First-principles data

N on O's site in amorphous InGaZnO4 (cooled at 270 K/ps) (at an O site originally bonded to Ga at 1.87 Å, Zn at 2.03 Å, Zn at 2.05 Å, In at 2.26 Å) was studied in HSE06 (remark: a learned potential made the glass; not checked against measurements, and a related check on crystals missed; a single hole may be bound too weakly; one site in one model), where its Ec − ε(+1/0) equals 0.58 eV, its Ec − ε(0/−1) equals 1.62 eV, its ε(+1/0) − Ev equals 1.94 eV and its ε(0/−1) − Ev equals 0.90 eV.